Crystal	Case	Method	Remark	Result
surface reaction CH₃CH(CH₃)OH(ad) → CH₃CH(CH₃)O(ad) + H(ad) on ethylbenzene-modified Mo(110) (1.7 molecules nm⁻²)	1.75 nm² cell, PhEt: ethylbenzene	harmonic transition-state theory on rev-vdW-DF2	this method missed its lab check on clean surfaces' barriers; the search may have missed a lower arrangement of the layer; may be too fast, as any rise to the separated fragments isn't counted	log₁₀ of the forward rate constant kf (s⁻¹) at 200 °C 12.0; log₁₀ of the forward rate constant kf (s⁻¹) at 300 °C 12.2; log₁₀ of the forward rate constant kf (s⁻¹) at 400 °C 12.3
reaction Hf(CH3O)(MeCp)2(CH3)* + H* → Hf(CH3O)(MeCp)2* + CH4* on Si-terminated HfSi(210) (axes b < c < a)	-	harmonic transition-state theory on rev-vdW-DF2	this method missed its lab check on barriers	log10 of the forward rate constant in site⁻¹ s⁻¹ at 200 °C and unit coverages -4.6; log10 of the forward rate constant in site⁻¹ s⁻¹ at 300 °C and unit coverages -1.2; log10 of the forward rate constant in site⁻¹ s⁻¹ at 400 °C and unit coverages 1.1; common logarithm of the rate constant of the back reaction in s⁻¹ per site, at 300 °C and unit coverages -9.9
dissociation of adsorbed HCOOH into adsorbed CHOH and O on O-precovered Ru(101̄5) (8.9 O atoms per nm²)	1.35 nm² surface supercell	harmonic transition-state theory on r2SCAN+rVV10//rev-vdW-DF2	the same calculation in rev-vdW-DF2 missed its lab check on clean surfaces' barriers; the barrier may be too high, as the path starts above the reactants' lowest state; the layer rearranges into a higher form than its reference, and a lower one may exist; the search may have missed a lower arrangement of the layer	log₁₀ of the forward rate constant kf (s⁻¹) at 200 °C -6.8; log₁₀ of the forward rate constant kf (s⁻¹) at 300 °C -3.5; log₁₀ of the forward rate constant kf (s⁻¹) at 400 °C -1.1; log₁₀ of the reaction probability per gas-surface collision at 300 °C, without blocking by the layer -10.5
the reaction Rh(CH2CHCH2)(CO)2* → Rh(CH2CHCH)(CO)2* + H* on Rh(111) precovered with 7.9 O per nm²	1.01 nm² cell	harmonic transition-state theory on optB88-vdW//rev-vdW-DF2	the same calculation in rev-vdW-DF2 missed its lab check on clean surfaces' barriers; the layer rearranges into a higher form than its reference, and a lower one may exist; the barrier may be too high, as the path starts above the reactants' lowest state; the search may have missed a lower arrangement of the layer; may be too fast, as any rise to the separated fragments isn't counted	log₁₀ of the forward rate constant kf (s⁻¹) at 200 °C -3.2; log₁₀ of the forward rate constant kf (s⁻¹) at 300 °C -0.3; log₁₀ of the forward rate constant kf (s⁻¹) at 400 °C 1.7
reaction ZrBr₃* → ZrBr₂* + Br* on Al-terminated D023-ZrAl₃(110)	-	harmonic transition-state theory on rev-vdW-DF2	this method missed its lab check on barriers	log₁₀ of the forward rate constant kf (s⁻¹) at 200 °C 9.8; log₁₀ of the forward rate constant kf (s⁻¹) at 300 °C 10.3; log₁₀ of the forward rate constant kf (s⁻¹) at 400 °C 10.7; common logarithm of the rate constant of the back reaction in s⁻¹ per site, at 300 °C and unit coverages 7.8
splitting of chemisorbed AlH₂Cl into adsorbed AlH₂ and a chlorine adatom on Al-terminated NiAl(100)	-	harmonic transition-state theory on RPBE//rev-vdW-DF2	an earlier saddle may be higher	log₁₀ of the forward rate constant kf (s⁻¹) at 200 °C 7.5; log₁₀ of the forward rate constant kf (s⁻¹) at 300 °C 8.3; log₁₀ of the forward rate constant kf (s⁻¹) at 400 °C 8.8; common logarithm of the rate constant of the back reaction in s⁻¹ per site, at 300 °C and unit coverages 7.1; log10 γ at 300 °C, γ = reaction probability per gas-surface collision 0.0
reaction Mo(CH3NCH2)(N(CH3)2)* → Mo(N(CH3)2)* + CH3NCH2* on Mo/Si-terminated tetragonal MoSi2(110)	-	harmonic transition-state theory on RPBE//rev-vdW-DF2	the saddle has no imaginary mode on a rigid slab; a much lower path may exist	log₁₀ of the forward rate constant kf (s⁻¹) at 200 °C -0.1; log₁₀ of the forward rate constant kf (s⁻¹) at 300 °C 2.3; log₁₀ of the forward rate constant kf (s⁻¹) at 400 °C 4.0; common logarithm of the rate constant of the back reaction in s⁻¹ per site, at 300 °C and unit coverages 4.1
bond scission in Co(CH₂CHCH₂)(CO)₃* to give Co(CO)₃* and CH₂CHCH₂* on Si-terminated CoSi₂(111) with a pre-existing Co adlayer of 6.1 atoms per nm²	1.49 nm² surface supercell	harmonic transition-state theory on optB88-vdW//rev-vdW-DF2	the same calculation in rev-vdW-DF2 missed its lab check on clean surfaces' barriers; a bond is so stretched that an adsorbate may be little more than its pieces; the barrier may be far too high, as the path may not begin at the reactant's lowest pose; a lower path, on which other bonds change too, may exist; only an estimate, as no saddle converged; may be too fast, as any rise to the separated fragments isn't counted	log₁₀ of the forward rate constant kf (s⁻¹) at 200 °C 1.0; log₁₀ of the forward rate constant kf (s⁻¹) at 300 °C 2.9; log₁₀ of the forward rate constant kf (s⁻¹) at 400 °C 4.2
reaction dmap* → CH3N(CH3)CH2C(CH3)O* + H* on Al/Cu-terminated η2-CuAl(001) (axes b < c < a)	dmap: 1-dimethylamino-2-propoxide	harmonic transition-state theory on r2SCAN+rVV10//rev-vdW-DF2	the same calculation in rev-vdW-DF2 missed its lab check on barriers	log₁₀ of the forward rate constant kf (s⁻¹) at 200 °C -3.0; log₁₀ of the forward rate constant kf (s⁻¹) at 300 °C -0.1; log₁₀ of the forward rate constant kf (s⁻¹) at 400 °C 1.9; common logarithm of the rate constant of the back reaction in s⁻¹ per site, at 300 °C and unit coverages 1.9
fragmentation of surface-bound Ir(cyclo[CCHCHCHCH])(cod) into Ir(cod) and cyclo[CCHCHCHCH] adsorbates on iridium (100)	cod: 1,5-cyclooctadiene	harmonic transition-state theory on r2SCAN+rVV10//rev-vdW-DF2	the same calculation in rev-vdW-DF2 missed its lab check on barriers; an adsorbate's ring lies on the surface, and has nearly left its metal; only an estimate, as no saddle converged	log₁₀ of the forward rate constant kf (s⁻¹) at 200 °C 8.7; log₁₀ of the forward rate constant kf (s⁻¹) at 300 °C 9.4; log₁₀ of the forward rate constant kf (s⁻¹) at 400 °C 9.9
reaction ScCp3* → Sc(cyclo[CCHCHCHCH])Cp2* + H* on Al/Sc-terminated Al3Sc(111) precovered with 10.3 Sc per nm²	2.03 nm² surface supercell	harmonic transition-state theory on optB88-vdW//rev-vdW-DF2	the same calculation in rev-vdW-DF2 missed its lab check on clean surfaces' barriers; an adsorbed state may be short-lived; it may split as it lands; the barrier may be far too high, as the top wasn't joined to the reactant; no saddle, as the path falls straight to the products; may be too fast, as any rise to the separated fragments isn't counted; further bonds break past the saddle	log₁₀ of the forward rate constant kf (s⁻¹) at 200 °C 9.9; log₁₀ of the forward rate constant kf (s⁻¹) at 300 °C 10.7; log₁₀ of the forward rate constant kf (s⁻¹) at 400 °C 11.2
reaction Ni(CH2CHCH2)(Cp)* → Ni(CH2CHCH)(Cp)* + H* on Si-terminated NiSi2(111) precovered with 5.2 H per nm²	1.15 nm² surface supercell	harmonic transition-state theory on optB88-vdW//rev-vdW-DF2	the same calculation in rev-vdW-DF2 missed its lab check on clean surfaces' barriers; may be too fast, as any rise to the separated fragments isn't counted	log₁₀ of the forward rate constant kf (s⁻¹) at 200 °C 2.2; log₁₀ of the forward rate constant kf (s⁻¹) at 300 °C 4.2; log₁₀ of the forward rate constant kf (s⁻¹) at 400 °C 5.6; log₁₀ of the reaction probability per gas-surface collision at 300 °C, without blocking by the layer -0.4
the reaction CO* → C* + O* on Ni/Si-terminated NiSi(111) precovered with 8.6 CO per nm²	1.16 nm² cell	harmonic transition-state theory on optB88-vdW//rev-vdW-DF2	the same calculation in rev-vdW-DF2 missed its lab check on clean surfaces' barriers; the layer rearranges into a higher form than its reference, and a lower one may exist; the barrier may be far too high, as the path may not begin at the reactant's lowest pose; the surface itself rearranges	log₁₀ of the forward rate constant kf (s⁻¹) at 200 °C -1.8; log₁₀ of the forward rate constant kf (s⁻¹) at 300 °C 0.7; log₁₀ of the forward rate constant kf (s⁻¹) at 400 °C 2.5
reaction Ti(C2H5)CpCl2* → TiCpCl2* + C2H5* on Al-terminated γ-TiAl(110)	-	harmonic transition-state theory on optB88-vdW//rev-vdW-DF2	the same calculation in rev-vdW-DF2 missed its lab check on barriers; the program warned about an electronic state	log₁₀ of the forward rate constant kf (s⁻¹) at 200 °C 6.3; log₁₀ of the forward rate constant kf (s⁻¹) at 300 °C 7.6; log₁₀ of the forward rate constant kf (s⁻¹) at 400 °C 8.6; common logarithm of the rate constant of the back reaction in s⁻¹ per site, at 300 °C and unit coverages 2.0
*Si₂H₆ + *I → *SiH₃SiH₂ + *HI over Si-terminated TiSi(210) (cell axes b < c < a)	-	harmonic transition-state theory on rev-vdW-DF2	this method missed its lab check on barriers; an adsorbate has partly split; only an estimate, as no saddle converged	log10 of the forward rate constant in site⁻¹ s⁻¹ at 200 °C and unit coverages -0.3; log10 of the forward rate constant in site⁻¹ s⁻¹ at 300 °C and unit coverages 2.1; log10 of the forward rate constant in site⁻¹ s⁻¹ at 400 °C and unit coverages 3.9
reaction Ti(CH3CH(CH3)O)2* → Ti(CH3CH(CH3)O)* + CH3CH(CH3)O* on Si/Ti-terminated C54-TiSi2(131) (axes a < b < c)	-	harmonic transition-state theory on RPBE//rev-vdW-DF2	-	log₁₀ of the forward rate constant kf (s⁻¹) at 200 °C 0.9; log₁₀ of the forward rate constant kf (s⁻¹) at 300 °C 3.1; log₁₀ of the forward rate constant kf (s⁻¹) at 400 °C 4.7; common logarithm of the rate constant of the back reaction in s⁻¹ per site, at 300 °C and unit coverages 10.0
the reaction CHNH* → CH* + NH* on Al/Cu-terminated θ-CuAl2(101)	-	harmonic transition-state theory on RPBE//rev-vdW-DF2	-	log₁₀ of the forward rate constant kf (s⁻¹) at 200 °C -3.1; log₁₀ of the forward rate constant kf (s⁻¹) at 300 °C -0.3; log₁₀ of the forward rate constant kf (s⁻¹) at 400 °C 1.7; common logarithm of the rate constant of the back reaction in s⁻¹ per site, at 300 °C and unit coverages -3.3
reaction Al(C2H5)3* → Al(C2H5)2* + C2H5* on Al-terminated RuAl(100) precovered with 2.5 (EtCp) per nm²	1.61 nm² surface supercell	harmonic transition-state theory on rev-vdW-DF2	this method missed its lab check on clean surfaces' barriers; the barrier may be far too high, as the path may not begin at the reactant's lowest pose; the layer rearranges into a higher form than its reference, and a lower one may exist; the search may have missed a lower arrangement of the layer; no saddle, and the path may rise further; may be too fast, as any rise to the separated fragments isn't counted	log₁₀ of the forward rate constant kf (s⁻¹) at 200 °C 0.5; log₁₀ of the forward rate constant kf (s⁻¹) at 300 °C 2.3; log₁₀ of the forward rate constant kf (s⁻¹) at 400 °C 3.6